First-principles data

According to r2SCAN, the F-S pair, with F off-centre on a vacant Mo site and S on the Mo site, in molybdenum (Im-3m, #229) (108-site cell, d_pair = 2.67 Å, site-to-site distance 2.73 Å, no host neighbors in common, CN(F–Mo) = 4) (remark: this method missed its lab check on indium's pairs in Cu and Ag; may include binding to the vacancy beside F) has a binding energy (positive for attraction) of 1.281 eV.
According to RPBE on rescaled r²SCAN geometries, a pair of Cu atoms, each substituting for Ru, in ruthenium metal (P63/mmc, #194) (3.78 Å pair in a 96-site cell, parent sites 3.79 Å apart, 4 host atoms common to both first shells) (remark: the same calculation in r2SCAN missed its lab check on indium's pairs in Cu and Ag) has a binding energy (positive for attraction) of 0.010 eV.